Computed values

the gas-phase dissociative electron attachment e⁻ + P(vinyl)3 → P(vinyl)2⁻ + C2H3 was studied in CCSD(T)//ωB97X-D3(BJ) (remark: not checked against measurements), where its thermodynamic threshold (T = 0 K) equals 1.81 eV.
the gas-phase electron-impact dissociative ionization e + SiCl(NH2) → Si(NH2)⁺ + Cl + 2e was studied in ωB97M-V//ωB97X-D3(BJ) (remark: not checked against measurements), where its thermodynamic threshold (T = 0 K) equals 11.24 eV.
the gas-phase dissociative ionization e⁻ + GaH(NMe2) → GaH⁺ + NMe2 + 2 e⁻ was studied in PBE0-D3(BJ)//ωB97X-D3(BJ) (remark: not checked against measurements), where its thermodynamic threshold (T = 0 K) equals 9.98 eV.
the gas-phase dissociative electron attachment e⁻ + AlCpH → AlCp + H⁻ was studied in r²SCAN-D4//ωB97X-D3(BJ) (remark: not checked against measurements), where its thermodynamic threshold (T = 0 K) equals 0.71 eV.
Within CCSD(T)//ωB97X-D3(BJ), the gas-phase electron-impact dissociative ionization e + PH3 → PH2⁺ + H + 2e (remark: not checked against measurements) is found to have a thermodynamic threshold (T = 0 K) of 13.26 eV.
Within PBE0-D3(BJ)//ωB97X-D3(BJ), the gas-phase dissociative electron attachment e⁻ + ZnMe(NC4H8) → ZnMe + NC4H8⁻ (ligand: pyrrolidino) (remark: not checked against measurements) is found to have a thermodynamic threshold (T = 0 K) of 2.34 eV.
the electron-impact fragmentation of OsO3 gas into the cation OsO2⁺ and the atomic anion O⁻ was studied in PBE0-D3(BJ)//ωB97X-D3(BJ) (remark: not checked against measurements), where its thermodynamic threshold (T = 0 K) equals 14.59 eV.
the gas-phase dissociative ionization e⁻ + C5F12 → n-C3F7 + C2F5⁺ + 2 e⁻ (parent molecule: perfluoropentane) was studied in B2GP-PLYP-D3(BJ)//ωB97X-D3(BJ) (remark: this method's mean absolute error is over its lab check's limit), where its thermodynamic threshold (T = 0 K) equals 12.81 eV.